Computed values

Task: estimate the DFT (r2SCAN) result for Ti₂Rh₂In₃ (space group R3̄m, #166).
Answer: imaginary part of the interband dielectric function at 3 eV 16 and imaginary part of the interband dielectric function at 5 eV 10

Q: What does DFT (r2SCAN) give for CaMg₂Ag (space group P4/nmm, #129)?
A: The imaginary part of the interband dielectric function at 0.5 eV is 92, the imaginary part of the interband dielectric function at 0.75 eV is 44, the imaginary part of the interband dielectric function at 1 eV is 26, the imaginary part of the interband dielectric function at 1.25 eV is 23, the imaginary part of the interband dielectric function at 1.5 eV is 14 and the imaginary part of the interband dielectric function at 2 eV is 8.6.

Q: What does DFT (r2SCAN) give for Pt₄B₃ (space group C2/c, #15)?
A: The imaginary part of the interband dielectric function at 3 eV is 14 and the imaginary part of the interband dielectric function at 5 eV is 10.

Task: estimate the DFT (r2SCAN) result for Sr₂Au₇Ga₂ (space group C2/m, #12).
Answer: imaginary part of the interband dielectric function at 3 eV 5.5 and imaginary part of the interband dielectric function at 5 eV 4.9

Task: estimate the DFT (r2SCAN) result for LaY₃Al₈ (space group R3m, #160).
Answer: imaginary part of the interband dielectric function at 0.5 eV 47, imaginary part of the interband dielectric function at 0.75 eV 41, imaginary part of the interband dielectric function at 1 eV 37, imaginary part of the interband dielectric function at 1.25 eV 33, imaginary part of the interband dielectric function at 1.5 eV 33 and imaginary part of the interband dielectric function at 2 eV 31

Q: What does DFT (r2SCAN) give for ScNi₄Ga₂Al (space group R3̄m, #166)?
A: The imaginary part of the interband dielectric function at 0.5 eV is 38, the imaginary part of the interband dielectric function at 0.75 eV is 19, the imaginary part of the interband dielectric function at 1 eV is 13, the imaginary part of the interband dielectric function at 1.25 eV is 14, the imaginary part of the interband dielectric function at 1.5 eV is 17 and the imaginary part of the interband dielectric function at 2 eV is 14.

Q: What does DFT (r2SCAN) give for TaNbAuZn (space group Cmm2, #35)?
A: The imaginary part of the interband dielectric function at 3 eV is 16 and the imaginary part of the interband dielectric function at 5 eV is 12.

Q: What does DFT (r2SCAN) give for TaPd3Au4 (space group C2/m)?
A: The imaginary part of the interband dielectric function at 0.5 eV is 75, the imaginary part of the interband dielectric function at 0.75 eV is 49, the imaginary part of the interband dielectric function at 1 eV is 34, the imaginary part of the interband dielectric function at 1.25 eV is 31, the imaginary part of the interband dielectric function at 1.5 eV is 31 and the imaginary part of the interband dielectric function at 2 eV is 27.

Q: What does DFT (r2SCAN) give for Hf₃NbRh₂ (space group P4/mmm, #123)?
A: The imaginary part of the interband dielectric function at 0.5 eV is 74, the imaginary part of the interband dielectric function at 0.75 eV is 56, the imaginary part of the interband dielectric function at 1 eV is 48, the imaginary part of the interband dielectric function at 1.25 eV is 37, the imaginary part of the interband dielectric function at 1.5 eV is 30 and the imaginary part of the interband dielectric function at 2 eV is 16.

Q: What does DFT (r2SCAN) give for Ba₃Pb₅ (space group Cmcm, #63)?
A: The imaginary part of the interband dielectric function at 3 eV is 13 and the imaginary part of the interband dielectric function at 5 eV is 4.9.

Q: What does DFT (r2SCAN) give for Ti₄GeN₂ (space group Cmcm, #63)?
A: The imaginary part of the interband dielectric function at 3 eV is 13 and the imaginary part of the interband dielectric function at 5 eV is 8.6.

Task: estimate the DFT (r2SCAN) result for La₂ZnAl₃ (space group P6₃/mmc, #194).
Answer: imaginary part of the interband dielectric function at 3 eV 15 and imaginary part of the interband dielectric function at 5 eV 8.6

Task: estimate the r2SCAN+rVV10 result for Ba₃Ge₂N₂ (space group P2₁/m, #11).
Answer: imaginary part of the interband dielectric function at 0.5 eV 1.0, imaginary part of the interband dielectric function at 0.75 eV 0.25, imaginary part of the interband dielectric function at 1 eV 1.1, imaginary part of the interband dielectric function at 1.25 eV 1.8, imaginary part of the interband dielectric function at 1.5 eV 2.3 and imaginary part of the interband dielectric function at 2 eV 7.2

Task: estimate the r2SCAN+rVV10 result for LaInBi₂ (space group P4/mmm, #123).
Answer: imaginary part of the interband dielectric function at 3 eV 13 and imaginary part of the interband dielectric function at 5 eV 7.6

Q: What does DFT (r2SCAN) give for Hf2NiAu3 (space group P4mm)?
A: The imaginary part of the interband dielectric function at 0.5 eV is 12, the imaginary part of the interband dielectric function at 0.75 eV is 12, the imaginary part of the interband dielectric function at 1 eV is 16, the imaginary part of the interband dielectric function at 1.25 eV is 15, the imaginary part of the interband dielectric function at 1.5 eV is 14 and the imaginary part of the interband dielectric function at 2 eV is 15.

Q: What does DFT (r2SCAN) give for Sc2ReB6 (space group Pbam)?
A: The imaginary part of the interband dielectric function at 0.5 eV is 30, the imaginary part of the interband dielectric function at 0.75 eV is 27, the imaginary part of the interband dielectric function at 1 eV is 23, the imaginary part of the interband dielectric function at 1.25 eV is 18, the imaginary part of the interband dielectric function at 1.5 eV is 17 and the imaginary part of the interband dielectric function at 2 eV is 17.

Task: estimate the DFT (r2SCAN) result for Mg₅In₅Ga₂ (space group C2/m, #12).
Answer: imaginary part of the interband dielectric function at 3 eV 6.2 and imaginary part of the interband dielectric function at 5 eV 1.2

Task: estimate the DFT (r2SCAN) result for Pu3Pb (space group Pm-3m).
Answer: imaginary part of the interband dielectric function at 3 eV 15 and imaginary part of the interband dielectric function at 5 eV 8.7

Task: estimate the DFT (r2SCAN) result for SrCu₃ (space group Pmmn, #59).
Answer: imaginary part of the interband dielectric function at 0.5 eV 79, imaginary part of the interband dielectric function at 0.75 eV 26, imaginary part of the interband dielectric function at 1 eV 13, imaginary part of the interband dielectric function at 1.25 eV 17, imaginary part of the interband dielectric function at 1.5 eV 16 and imaginary part of the interband dielectric function at 2 eV 8.7

Task: estimate the DFT (r2SCAN) result for HfNi9Sn2 (space group P4/mmm).
Answer: imaginary part of the interband dielectric function at 3 eV 12 and imaginary part of the interband dielectric function at 5 eV 8.6

Q: What does DFT (r2SCAN) give for Cu₅AuGe₂ (space group I4/mmm, #139)?
A: The imaginary part of the interband dielectric function at 0.5 eV is 63, the imaginary part of the interband dielectric function at 0.75 eV is 36, the imaginary part of the interband dielectric function at 1 eV is 38, the imaginary part of the interband dielectric function at 1.25 eV is 23, the imaginary part of the interband dielectric function at 1.5 eV is 12 and the imaginary part of the interband dielectric function at 2 eV is 5.3.

Q: What does DFT (r2SCAN) give for Ba₂Pt₆GeSi (space group C2/m, #12)?
A: The imaginary part of the interband dielectric function at 3 eV is 13 and the imaginary part of the interband dielectric function at 5 eV is 5.0.

Task: estimate the DFT (r2SCAN) result for Sr6Ag2Al (space group Fmmm).
Answer: imaginary part of the interband dielectric function at 3 eV 3.8 and imaginary part of the interband dielectric function at 5 eV 3.0

Q: What does DFT (r2SCAN) give for Mg₆Pt₅Zn (space group P2/m, #10)?
A: The imaginary part of the interband dielectric function at 3 eV is 8.7 and the imaginary part of the interband dielectric function at 5 eV is 4.8.

Task: estimate the DFT (r2SCAN) result for Y₃Sc₄Rh₄ (space group Immm, #71).
Answer: imaginary part of the interband dielectric function at 3 eV 15 and imaginary part of the interband dielectric function at 5 eV 6.5

Task: estimate the DFT (r2SCAN) result for LaYZnGa (space group F4̄3m, #216).
Answer: imaginary part of the interband dielectric function at 3 eV 12 and imaginary part of the interband dielectric function at 5 eV 5.9

Q: What does DFT (r2SCAN) give for CaY₂Si₂ (space group P4/mbm, #127)?
A: The imaginary part of the interband dielectric function at 0.5 eV is 14, the imaginary part of the interband dielectric function at 0.75 eV is 13, the imaginary part of the interband dielectric function at 1 eV is 15, the imaginary part of the interband dielectric function at 1.25 eV is 18, the imaginary part of the interband dielectric function at 1.5 eV is 21 and the imaginary part of the interband dielectric function at 2 eV is 17.

Task: estimate the DFT (r2SCAN) result for Sc₂Pt₂In₃Ge (space group Cm, #8).
Answer: imaginary part of the interband dielectric function at 0.5 eV 31, imaginary part of the interband dielectric function at 0.75 eV 24, imaginary part of the interband dielectric function at 1 eV 28, imaginary part of the interband dielectric function at 1.25 eV 31, imaginary part of the interband dielectric function at 1.5 eV 28 and imaginary part of the interband dielectric function at 2 eV 22

Task: estimate the DFT (r2SCAN) result for ZrNi₄Ag (space group F4̄3m, #216).
Answer: imaginary part of the interband dielectric function at 3 eV 14 and imaginary part of the interband dielectric function at 5 eV 8.3

Q: What does DFT (r2SCAN) give for Ba₄Ni₃C₅ (space group C2/m, #12)?
A: The imaginary part of the interband dielectric function at 3 eV is 6.1 and the imaginary part of the interband dielectric function at 5 eV is 3.6.

Task: estimate the DFT (r2SCAN) result for Y₃ZnC (space group Pnma, #62).
Answer: imaginary part of the interband dielectric function at 3 eV 11 and imaginary part of the interband dielectric function at 5 eV 5.1

Q: What does DFT (r2SCAN) give for BaAl₃Ge₃ (space group Pm3̄n, #223)?
A: The imaginary part of the interband dielectric function at 0.5 eV is 14, the imaginary part of the interband dielectric function at 0.75 eV is 22, the imaginary part of the interband dielectric function at 1 eV is 8.6, the imaginary part of the interband dielectric function at 1.25 eV is 4.7, the imaginary part of the interband dielectric function at 1.5 eV is 4.4 and the imaginary part of the interband dielectric function at 2 eV is 13.